First-principles data

Compound & Symmetry & Case & Method & Remark & Result \\
\hline
Mo$_2$Ta & No. 69 & under biaxial strain of +1.5% in the (001) plane & MACE-MPA-0 (machine-learned potential) & - & energy relative to the unstrained structure 9.259 meV atom⁻¹; average in-plane stress (σ$_{xx}$ + σ$_{yy}$)/2 (tensile > 0) 5.765 GPa \\
LaB$_6$ & No. 221 & uniaxial [001] strain of -1.5% & PET-OMat-S (machine-learned potential) & - & energy relative to the unstrained structure 3.235 meV atom⁻¹; uniaxial stress (tension positive) -6.965 GPa \\
ZnNi$_4$Zr & No. 216 & under biaxial strain of +1.6% in the (110) plane & PET-OMat-S (machine-learned potential) & - & energy relative to the unstrained structure 5.844 meV atom⁻¹; average in-plane stress (σ$_{xx}$ + σ$_{yy}$)/2 (tensile > 0) 4.425 GPa \\
CdTiCl6 & - & sheet, +1.6% biaxial strain in its plane & PET-OMat-S (machine-learned potential) & - & energy relative to the unstrained structure 1.698 meV atom⁻¹; mean in-plane 2D stress (positive = tensile) 0.359 N/m \\
Sn$_2$ZrHfSe$_8$ & - & 2D sheet, uniaxial ε = +1.2% along the shortest lattice translation & optB88-vdW & - & energy relative to the unstrained structure 1.163 meV atom⁻¹; uniaxial membrane stress (negative in compression) 0.660 N/m \\
ScInCu$_2$O$_4$ & No. 164 & under biaxial strain of +1.5% in the (11$\bar{2}$0) plane & PBE & - & energy relative to the unstrained structure 5.073 meV atom⁻¹; average in-plane stress (σ$_{xx}$ + σ$_{yy}$)/2 (tensile > 0) 4.040 GPa \\
K$_3$S$_2$O & No. 143 & under biaxial strain of +1.6% in the (0001) plane, other dimensions fixed & SevenNet-l3i5 (machine-learned potential) & - & energy relative to the unstrained structure 2.615 meV atom⁻¹; average in-plane stress (σ$_{xx}$ + σ$_{yy}$)/2 (tensile > 0) 0.928 GPa \\
KNaAl2Te4 & I422 & +1.5% uniaxial strain along [001] & vdW-DF-cx & - & energy relative to the unstrained structure 1.555 meV atom⁻¹; uniaxial stress (tension positive) 1.066 GPa \\
Ti$_2$LaKO$_6$ & No. 123 & uniaxial [100] strain of +1.5% & LDA & - & energy relative to the unstrained structure 2.244 meV atom⁻¹; uniaxial stress (tension positive) 4.366 GPa \\
TiZrBa$_2$O$_6$ & No. 99 & uniaxial [100] strain of +2%, laterally clamped & rigid-ion Morse (force field) & doubtful & energy relative to the unstrained structure 5.110 meV atom⁻¹; uniaxial stress (tension positive) 5.812 GPa \\
CdHgS2 & P3m1 & -3.6% biaxial strain in the (10-10) plane & PBEsol & - & energy relative to the unstrained structure 15.99 meV atom⁻¹; average in-plane stress (σ$_{xx}$ + σ$_{yy}$)/2 (tensile > 0) -2.695 GPa \\
Mo2S3Te & P3m1 & -1% uniaxial strain along [11-20] & LDA & - & energy relative to the unstrained structure 1.248 meV atom⁻¹; uniaxial stress (tension positive) -2.168 GPa \\